First-principles data

| formula | symmetry | observed | functional | remark | calculated direct band gap [eV] |
|---|---|---|---|---|---|
| Sm3SbO3 | C2/m | - | HSE06 | 4f levels left out | 1.49 |
| calcium nitride | P-3m1 | Ca3N2 (α, anti-bixbyite, Ia-3): band gap 1.55 eV | r²SCAN | - | 2.57 |